We ran HSEsol on AsBi$_{3}$La$_{4}$O$_{4}$Ti$_{2}$Zn$_{2}$ [Fmm2] (remark: doubtful: it includes the strain energy of another functional's geometry) and found that its mixing energy relative to La$_{2}$TiZnAs$_{2}$O$_{2}$ and La$_{2}$TiZnBi$_{2}$O$_{2}$ in the P$\bar{4}$m2 structure is 8.420 meV atom⁻¹.